| Crystal | Space group | Theory | Result |
|---|---|---|---|
| tetragonal KCdSb | P4/nmm | r2SCAN+rVV10 | volumetric mass density 4.82 g/cc; signed distance to the hull of all other phases (positive above) 6 meV per atom; cohesive energy (E_coh) 2.20 eV per atom |
| tetragonal Na3Mn2NiP3 | P4/nmm | r²SCAN | calculated E_gap 0.0 eV |